SevenNet-0 (machine-learned potential) predicts that Sr2NbSnO6 in P4/mmm has a lowest Γ-point phonon frequency excluding acoustic modes (imaginary reported as negative) of 36.68 cm^-1.